DFT results

Crystal & Symmetry & Case & Theory & Workfunction [eV] \\
\hline
Au2SnBi & Pmmn & (100) surface, 8.8 Å film & WC & 4.27 \\